Computed values

compound & case & theory & mean distance from B to 4 As neighbours (for the defect's B, 64-site cell, one k-point) [Å] \\
\hline
gallium arsenide (GaAs) & (As$_\text{Ga}$ + B$_\text{Ga}$) complex, Cs-symmetric defect, net charge 0 & RPBE at r2SCAN's lattice & 2.133 \\